indium gallium phosphide (InGa₅P₆) (Cm) was studied in PBEsol, where its heat of formation equals -0.37 eV/atom. Within PET-OMat-S (machine-learned potential), VTaTi₂Ge₂Si₆ (C2) is found to have a heat of formation of -0.44 eV/atom. Within rev-vdW-DF2, WMoTe4 (C2/m) is found to have a heat of formation of -0.16 eV/atom. Within r2SCAN, Si₅GeC₄ (Cm) (remark: doubtful: it includes the strain energy of another functional's geometry) is found to have a heat of formation of 0.56 eV/atom.